Computed values

CeOCl (space group P4/nmm) | hybrid DFT (HSE06) | largest spin moment on one atom: 0.979 μB